monoclinic BiAlO3 (C2/c, monoclinic); r2SCAN; electron effective mass along [10−1] 0.23 m_0; effective electron mass in the b direction 0.39 m_0; electron effective mass along [101] 0.48 m_0
triclinic C9H13Cl2CuN3 (P-1, triclinic); r2SCAN+rVV10; electron effective mass along a direction 14° from the reciprocal axis c* 34 m_0
monoclinic CsMnS2 (C2/c, monoclinic); r2SCAN+rVV10; m_e* at 12° from c 0.56 m_0; m_e* (12° from a*) 1.9 m_0; effective electron mass in the b direction 3.6 m_0
monoclinic Ba2Sc2(B2O5)(BO3)2 (C2/c, monoclinic); r2SCAN; electron mass parallel to the c-axis 0.77 m_0; effective electron mass along a* 9.6 m_0; effective electron mass in the b direction 23 m_0
orthorhombic MgCd2O3 (Cmc2_1, orthorhombic); r2SCAN; electron effective mass along a 0.24 m_0; effective electron mass in the b direction 0.24 m_0; electron mass parallel to the c-axis 0.26 m_0
monoclinic CsBe2Cl5 (C2, monoclinic); r2SCAN+rVV10; effective electron mass in the b direction 0.50 m_0; electron effective mass along a direction 17° from the reciprocal axis c* 0.55 m_0; electron m* at 17° relative to the a axis 0.60 m_0
monoclinic C10H8CdCl2I2N2 (P2_1/c, monoclinic); r2SCAN+rVV10; electron m* at 19° relative to the a axis 4.9 m_0; electron effective mass along a direction 19° from the reciprocal axis c* 7.4 m_0; effective electron mass in the b direction 19 m_0
trigonal LiTlHfF6 (P-31c, trigonal); r2SCAN; m_n* parallel to the (001) plane 0.87 m_0; electron mass parallel to the c-axis 1.4 m_0
tetragonal Rb3Mn2F7 (I4/mmm, tetragonal); r2SCAN+U; m_n* parallel to the (001) plane 0.49 m_0; electron mass parallel to the c-axis 0.54 m_0
C34H26F2N10O4Pd (P-1); r2SCAN+rVV10; effective mass of electrons (14° from the normal to the a–c plane) 4.4 m_0; m_e* at 10° from c 23 m_0
Cs2YScTe4 (P2/m); r2SCAN+rVV10; effective electron mass in the b direction 0.49 m_0; electron m* at 4° relative to the a axis 0.61 m_0; electron effective mass along a direction 4° from the reciprocal axis c* 0.80 m_0
Cd2MnPuO6 (R-3); r2SCAN+U; m_n* parallel to the (001) plane 1.6 m_0; electron mass parallel to the c-axis 3.5 m_0
tetragonal ordered Sr0.75Ca0.25Se (P4/mmm, tetragonal); r2SCAN+rVV10; m_n* parallel to the (001) plane 0.39 m_0; electron mass parallel to the c-axis 0.42 m_0
monoclinic KGaMo2O8 (C2/c, monoclinic); r2SCAN; effective electron mass in the b direction 1.7 m_0; electron mass parallel to the c-axis 4.2 m_0
orthorhombic Cu2ZnSiTe2Se2 (Fmm2, orthorhombic); r2SCAN; electron effective mass along a 0.19 m_0; effective electron mass in the b direction 0.28 m_0; electron mass parallel to the c-axis 0.35 m_0
tetragonal Cu2InAlTe4 (I-4, tetragonal); r2SCAN+rVV10; m_n* parallel to the (001) plane 0.18 m_0; electron mass parallel to the c-axis 0.24 m_0
tetragonal Sr2CaTi3O9 (P4/mmm, tetragonal); r2SCAN; m_n* parallel to the (001) plane 0.67 m_0; electron mass parallel to the c-axis 0.73 m_0
NiTcF6 (R-3); r2SCAN+U; m_n* parallel to the (001) plane 11 m_0; electron mass parallel to the c-axis 40 m_0
monoclinic Sr3CuPtO6 (C2/c, monoclinic); r2SCAN; m_e* (31° from a*) 49 m_0
trigonal InPu2Cl6 (P-31m, trigonal); r2SCAN+rVV10; m_n* parallel to the (001) plane 21 m_0
triclinic C38H30Cl2O2P2Ru (P-1, triclinic); r2SCAN+rVV10; electron m* at 2° relative to the a axis 4.1 m_0; electron mass 18° off the [111] direction 42 m_0
tetragonal CH3O7PrS (P4_3, tetragonal); r2SCAN+rVV10; m_n* parallel to the (001) plane 36 m_0; electron mass parallel to the c-axis 2.6 m_0
rhombohedral SbAsTeSe2 (R3m, rhombohedral); r2SCAN+rVV10; m_n* parallel to the (001) plane 0.12 m_0; electron mass parallel to the c-axis 0.21 m_0
K2ReBr5Cl (I4mm); r2SCAN+rVV10; m_n* parallel to the (001) plane 1.9 m_0; electron mass parallel to the c-axis 1.0 m_0